DFT results

When the sodium–lead neutral-atom pair in isolation (lowest electronic state obtained, classical binary collision, repulsive part of the potential only, sodium on lead at rest, incident energy in the lab frame) is calculated with scalar-relativistic r2SCAN (remark: not checked against measurements), the S_n(E = 111 eV) is 79.4 eV Å², the S_n(E = 333 eV) is 144 eV Å², the S_n(E = 1111 eV) is 244 eV Å² and the S_n(E = 3333 eV) is 363 eV Å².
When an O atom (bonded to 2 In, 1 Ga and 1 Zn; 3.21 Å from the defect) at an O vacancy holding one H (charge +1; as H on metal; the missing O was bonded to 3 In and 1 Zn; nearest metals In at 1.9 Å, In at 2.5 Å, In at 2.5 Å, Zn at 2.6 Å and In at 3.3 Å) in amorphous oxide with a metal composition of In:Ga:Zn = 5:1:3 is calculated with LAK on r2SCAN geometries (remark: such values missed their lab check; a learned potential made the glass; includes a lasting rearrangement of the glass), the ¹⁷O C_Q is -1.34 MHz.
When a freestanding HfO2 membrane with (-111) faces and 6 cation layers, derived from the monoclinic P21/c polymorph (1 substitutional Ca (Hf site, second cation layer) and 1 V_O per 44 Å² supercell, clean slab) is calculated with one-shot HSE06 on r2SCAN+rVV10 orbitals and geometries (remark: not checked against measurements; the k-mesh can miss a band edge), the dopant-side surface ionization potential is 7.18 eV, the ionization energy at the surface far from the dopants is 7.59 eV, the EA (surface nearest the dopants) is 1.94 eV, the electron affinity of the far surface is 2.35 eV and the calculated energy band gap (counting any surface states) is 5.24 eV.
We ran transition-state theory on rev-vdW-DF2//r2SCAN+rVV10 on the reaction [CH3O3S]* + Hf(NMe2)4 → NMe2* + [CH3O3S]Hf(NMe2)3* (Hf(NMe2)4 = tetrakis(dimethylamido)hafnium) at a full inhibitor layer of methanesulfonic acid (bound by MeSO3H + OH* → CH3SO3* + H2O; 4.2 per nm²), less one molecule per cell, on amorphous HfO2 with 6.7 OH per 100 Å² of surface (lateral cell area 1.19 nm², under 10 Pa of gas) (remark: not checked against measurements; from a constrained structure, not a true saddle; one patch of a glass that a learned potential made; the reference layer relaxed to a lower form; with estimated vibrations) and found that its log10 of the rate constant from the adsorbed state in s⁻¹ at 250 °C is -0.9.
When the reaction HF(g) → F(surface) + 1/2 H2(g) on initially bare Si0.5Ge0.5(100), with buckled dimers (p(2×2)), after adsorbing 8.2 F per nm² (1.23 nm² cell) is calculated with rev-vdW-DF2//r2SCAN+rVV10 (remark: r2SCAN+rVV10 missed its lab check on metals; a rebuilt layer, which a real surface needn't reach; one random arrangement of the alloy), the mean ΔE_rxn from zero up to this coverage is -1.57 eV.
We ran scalar-relativistic LDA on the iron–niobium neutral-atom pair in isolation (lowest state found, E(AB) − E(A) − E(B)) (remark: not checked against measurements) and found that its interatomic potential at 1.2 Å is 25.85 eV, its interatomic potential at 1.3 Å is 11.40 eV, its interatomic potential at 1.4 Å is 2.940 eV, its interatomic potential at 1.5 Å is -1.754 eV, its interatomic potential at 1.6 Å is -4.203 eV and its interatomic potential at 1.8 Å is -5.567 eV.
When an In atom (neighbours O at 2.09, 2.09, 2.11, 2.18 and 2.24 Å; nearest metal In at 3.10 Å; 7.96 Å from the defect) at an O vacancy holding one H (charge 0; as H on metal; the missing O was bonded to 2 In, 1 Ga and 1 Zn; nearest metals Ga at 1.8 Å, Zn at 1.8 Å, In at 2.3 Å, In at 3.5 Å and In at 3.6 Å) in a-InGaZnO4 (cooling rate 270 K/ps) is calculated with r2SCAN meta-GGA (remark: not checked against measurements; a learned potential made the glass; this method's Ga and In couplings were 30 to 70% too small in two measured radicals; the isotropic part lacks core polarization; this form is never the stable one in HSE06), the isotropic ¹¹⁵In HFCC is 39.8 MHz, the principal hyperfine parameter A_ii of ¹¹⁵In (smallest in magnitude) is 37.7 MHz, the intermediate-magnitude principal value of the ¹¹⁵In hyperfine tensor is 37.8 MHz and the largest-magnitude eigenvalue of the In-115 hyperfine matrix is 44.0 MHz.
We ran r2SCAN with HSE06 band edges on a Ru interstitial defect in orthorhombic Si2ON2 in Cmc2_1 (remark: a lower state may be missing; less sure for a partly filled d or f shell; the host's gap may be too narrow) and found that its charge-state transition level (0/+) referenced to the VBM is 3.44 eV, its charge-state transition level (0/+) under the CBM is 3.18 eV, its charge-state transition level (−/0) referenced to the VBM is 4.02 eV, its charge-state transition level (−/0) under the CBM is 2.60 eV, its charge-state transition level (2−/−) referenced to the VBM is 4.28 eV and its charge-state transition level (2−/−) under the CBM is 2.34 eV.